Simulation summary

BaNa2Se4Si [I-42m] by r²SCAN (remark: without LO-TO splitting) -> highest phonon wavenumber at q = 0 (without LO–TO splitting) 407 cm^-1
CuHg2BSe2S2 [Pmn21] by PBEsol (remark: without LO-TO splitting) -> highest phonon wavenumber at q = 0 (without LO–TO splitting) 656 cm^-1
C4MoNbTi2 [P4mm] by PET-MAD-S 1.6 (machine-learned potential) (remark: without LO-TO splitting) -> highest phonon wavenumber at q = 0 (without LO–TO splitting) 632 cm^-1
Ca2MgN2 [C2/m], +0.5% isotropic strain within the (001) plane by PBEsol (remark: without LO-TO splitting) -> highest phonon wavenumber at q = 0 (without LO–TO splitting) 558 cm^-1
LiCuGa2Se4 [I-42m], +0.5% uniaxial strain along [100] by HSE06 (remark: without LO-TO splitting) -> highest phonon wavenumber at q = 0 (without LO–TO splitting) 372 cm^-1
FeHfInIr [F-43m], -2.4% isotropic strain within the (110) plane by r²SCAN (remark: without LO-TO splitting) -> highest phonon wavenumber at q = 0 (without LO–TO splitting) 246 cm^-1
MgCd4SSe4 [Imm2] by PET-OMat-S (machine-learned potential) (remark: without LO-TO splitting) -> highest phonon wavenumber at q = 0 (without LO–TO splitting) 305 cm^-1
As3Ga4N [Amm2] by PET-OMAD-S (machine-learned potential) (remark: without LO-TO splitting) -> highest phonon wavenumber at q = 0 (without LO–TO splitting) 474 cm^-1
BaAuAs [P-6m2] by HSE06 (remark: without LO-TO splitting) -> highest phonon wavenumber at q = 0 (without LO–TO splitting) 145 cm^-1
GeLuTe3 [P-31m] by SevenNet-0+D3(BJ) (machine-learned potential) (remark: without LO-TO splitting) -> highest phonon wavenumber at q = 0 (without LO–TO splitting) 228 cm^-1
InNiPdSc [F-43m] by PBEsol (remark: without LO-TO splitting) -> highest phonon wavenumber at q = 0 (without LO–TO splitting) 227 cm^-1
Sc2Te [I4/mmm], -3% biaxial strain in the (001) plane by r²SCAN (remark: without LO-TO splitting) -> highest phonon wavenumber at q = 0 (without LO–TO splitting) 306 cm^-1
MgPbSSe [P4/mmm], same cell size and shape as MgCdSSe by PBEsol (remark: without LO-TO splitting) -> highest phonon wavenumber at q = 0 (without LO–TO splitting) 253 cm^-1
Pd5Si [R32] by r²SCAN (remark: without LO-TO splitting) -> highest phonon wavenumber at q = 0 (without LO–TO splitting) 239 cm^-1
ordered CdS0.25Se0.25Te0.5 [P3m1] by Stillinger-Weber (force field) (remark: without LO-TO splitting) -> highest phonon wavenumber at q = 0 (without LO–TO splitting) 342 cm^-1
LuBrI2 [P21/m], +0.75% biaxial strain in the (010) plane by rVV10 (remark: without LO-TO splitting) -> highest phonon wavenumber at q = 0 (without LO–TO splitting) 156 cm^-1